Computed values

Task: estimate the RPBE result for the (11-20) surface of TiTaC2 (R-3m) (9.3 Å film).
Answer: workfunction 3.82 eV

Task: estimate the PBEsol result for a freestanding sheet of Hf2TaNbSe8.
Answer: workfunction 4.97 eV